fluorinated monoclinic HfO2(001), with 7.6 bridging F per nm², then modified (added HF: 5.7 per nm²), recoil ejection of H2O from the surface, kick along the outward normal to the group H2O as a whole, which has 1 O-Hf bond to the surface and whose O lies 0.31 Å below the highest atom, 1.06 nm² cell at 0 K; r2SCAN; pre-recoil O–Hf bond distance between the kicked species and the surface 2.26 Å; mean r(O-H) in the group before the kick 0.98 Å; sum of Bader charges over the group's atoms prior to recoil 0.08 e; Bader partial charge on the recoil oxygen atom before it is kicked -1.30 e; mean Bader charge ⟨q_Hf⟩ of its bonding partners before the recoil 2.72 e